Task: estimate the LDA result for ordered Ge0.5Si4.5C [Pmm2] (uniaxially strained by +2.4% along [100]).
Answer: DOS near EF (about ±0.4 eV) 0.062 states/eV per atom

Q: What does r²SCAN give for B1 chromium monocarbide?
A: The DOS near EF (about ±0.4 eV) is 0.555 states/eV per atom, the spin polarisation of the electronic states near the Fermi level is 76.17 % and the largest local spin magnetic moment μ_spin is 2.009 Bohr magnetons.

Task: estimate the HSE06 result for WNiSe4 [P2/c] (remark: doubtful: a missing or small moment may come from starting with too little spin, or none).
Answer: DOS near EF (about ±0.4 eV) 0.464 states/eV per atom

Task: estimate the LAK result for SnPb5S5Te [P3m1] (under biaxial strain of -3% in the (11-20) plane, other dimensions fixed).
Answer: DOS near EF (about ±0.4 eV) 0.051 states/eV per atom